DFT results

| compound | system | method | remark | dav(Pd–N_amine) [Å] | average Pd–Ow bond distance [Å] | no. of H-bonds donated to outer H₂O | count of accepted hydrogen bonds from outer-sphere water |
|---|---|---|---|---|---|---|---|
| aqueous [Pd(C2H8N2)(H2O)2]²⁺ | square planar, singlet, ligand bound by 2 amine N; ligand, in any protonation state: ethylenediamine | B3LYP-D4/C-PCM with 12 explicit outer waters | a structure keeps a stray imaginary mode | 2.030 | 2.087 | 7 | 2 |